Computed values

MS1 gives a neutral Na antisite on the Rb site (Na_{Rb}) in Rb2NaAsF6 in Fm-3m (40-atom cell, from the pure elements) (remark: doubtful: it includes the strain energy of another functional's geometry) a formation energy of 0.7 eV.

r2SCAN+rVV10 predicts that a neutral Ca antisite on the Cu site (Ca_{Cu}) in SrCaCu2P2 in P-3m1 (24-atom cell, from the pure elements) has a formation energy of 1.7 eV.

rev-vdW-DF2 predicts that a neutral Zr antisite on the Sr site (Zr_{Sr}) in Sr2Ag2ZrS5 in C2/m (30-atom cell, from the pure elements) has a formation energy of 2.1 eV.

r2SCAN+rVV10 predicts that a neutral interstitial C atom (C_{i}) in Ni7Si in Fm-3m (32-atom cell, Ni-rich) has a formation energy of 1.9 eV.

SG4 predicts that a neutral native Sb interstitial (Sb_{i}) in In7AsSb6 in I-4m2 (28-atom cell, from the pure elements) (remark: doubtful: it includes the strain energy of another functional's geometry) has a formation energy of 1.7 eV.

DFT-r2SCAN gives a neutral Sc vacancy (V_{Sc}) (site 1 of 3) in LaSc3O6 in R3 (40-atom cell, from the pure elements) a formation energy of 13.9 eV.

r2SCAN+D3(BJ)-ATM gives a neutral Zn-on-P antisite in SrCaZnPAs in Cmc21 (30-atom cell, from the pure elements) (remark: doubtful: it includes the strain energy of another functional's geometry) a formation energy of 3.7 eV.

DFT-PBEsol gives a neutral Pd vacancy (V_{Pd}) (site 2 of 2) in Pt12Pd3Ga in P4/mmm (32-atom cell, from the pure elements) a formation energy of 1.0 eV.

r2SCAN+rVV10+SOC gives a neutral native Ta interstitial (Ta_{i}) in TaBSe in R-3m (24-atom cell, from the pure elements) a formation energy of 3.6 eV.

BEEF-vdW predicts that a neutral Ag-on-Zr antisite (13-fold site) in Zr3AgZn2 in P4/mmm (24-atom cell, from the pure elements) (remark: doubtful: it includes the strain energy of another functional's geometry) has a formation energy of 0.5 eV.

DFT-PBEsol predicts that a neutral Si vacancy in LaCu2GeSi in I4mm (25-atom cell, from the pure elements) has a formation energy of 2.6 eV.

PET-MAD-S 1.6 (machine-learned potential) predicts that a neutral Rh vacancy in TiRh2Al8 in Immm (33-atom cell, from the pure elements) has a formation energy of 3.8 eV.

DFT-r2SCAN predicts that a neutral interstitial H atom (H_{i}) in Co5Pt7 in Cm (36-atom cell, Pt-rich) has a formation energy of 0.6 eV.

DFT-r2SCAN gives a neutral O vacancy (V_{O}) in Ba2CePtO6 in Fm-3m (40-atom cell, from the pure elements) a formation energy of 3.2 eV.

DFT-HSE06 gives a neutral Ag vacancy (V_{Ag}) in Sc4RuAg in P4/mmm (24-atom cell, from the pure elements) (remark: doubtful: it includes the strain energy of another functional's geometry) a formation energy of 1.6 eV.

DFT-r2SCAN predicts that a neutral Zn vacancy (V_{Zn}) (site 2 of 3) in zinc oxide in R3m (24-atom cell, O-rich) has a formation energy of 2.8 eV.

rev-vdW-DF2 gives a neutral S vacancy (V_{S}) (site 4 of 4) in ordered W0.25Mo0.75S2 in P-6m2 (48-atom cell, from the pure elements) a formation energy of 3.3 eV.

DFT-PBEsol predicts that a neutral In vacancy (V_{In}) in HfNbIn in I4mm (27-atom cell, from the pure elements) has a formation energy of 2.3 eV.

r2SCAN+D3(BJ) predicts that a neutral Te vacancy (V_{Te}) (next to 1 Mg and 3 Zn) in ordered Mg0.5Zn0.5Te in Pnma (32-atom cell, from the pure elements) (remark: doubtful: it includes the strain energy of another functional's geometry) has a formation energy of 3.1 eV.

PET-MAD-S 1.6 (machine-learned potential) gives a neutral Ca antisite on the Rh site (Ca_{Rh}) in Ca2Rh3P in R-3m (24-atom cell, from the pure elements) a formation energy of 2.0 eV.

DFT (LDA) gives a neutral Sc vacancy (V_{Sc}) (14-fold site) in Sc3RuPt2 in P4/mmm (24-atom cell, from the pure elements) (remark: doubtful: it includes the strain energy of another functional's geometry) a formation energy of 4.1 eV.

DFT-PBEsol predicts that a neutral Ge vacancy (V_{Ge}) (site 5 of 6) in Ge5Si2 in Imm2 (28-atom cell, Ge-rich) (remark: doubtful) has a formation energy of 2.4 eV.

PET-OMat-S (machine-learned potential) gives a neutral Co antisite on the Fe site (Co_{Fe}) in FeCo2 in P4/mmm (24-atom cell, Fe-rich) a formation energy of 0.3 eV.

r2SCAN+rVV10 gives a neutral Ag vacancy (V_{Ag}) in HfAuAg in I4mm (27-atom cell, from the pure elements) a formation energy of 1.0 eV.

DFT-PBEsol gives a neutral Al antisite on the As site (Al_{As}) (site 1 of 8) in InAl3B4As8 in Cm (48-atom cell, from the pure elements) a formation energy of 2.0 eV.

DFT-HSE06 predicts that a neutral Zr antisite on the Pd site (Zr_{Pd}) in ZrPdIn5 in P4/mmm (28-atom cell, from the pure elements) (remark: doubtful: it includes the strain energy of another functional's geometry) has a formation energy of 1.9 eV.

DFT (LDA) predicts that a neutral S vacancy (V_{S}) in gallium(II) sulfide in Pnnm (64-atom cell, S-rich) (remark: doubtful: it includes the strain energy of another functional's geometry) has a formation energy of 3.1 eV.

rev-vdW-DF2 gives a neutral Ir antisite on the Al site (Ir_{Al}) in TaIrAl in P-62m (27-atom cell, from the pure elements) (remark: doubtful: it includes the strain energy of another functional's geometry) a formation energy of -0.2 eV.

PET-MAD-S 1.6 (machine-learned potential) gives a neutral Sn antisite on the W site (Sn_{W}) (next to 1 S and 5 Se) in W3SnS4Se4 in Pm (24-atom cell, from the pure elements) (remark: doubtful: it includes the strain energy of another functional's geometry) a formation energy of 3.4 eV.

DFT-PBEsol predicts that a neutral interstitial F atom (F_{i}) in LaIrSbO6 in P312 (27-atom cell, from the pure elements) has a formation energy of -1.4 eV.

DFT-r2SCAN predicts that a neutral Ca vacancy (V_{Ca}) in Ca2Mg5Y in I4/mmm (32-atom cell, from the pure elements) has a formation energy of 1.5 eV.

DFT-r2SCAN gives a neutral Sb vacancy (V_{Sb}) (site 2 of 4) in In4GaAsSb4 in Imm2 (30-atom cell, from the pure elements) a formation energy of 2.7 eV.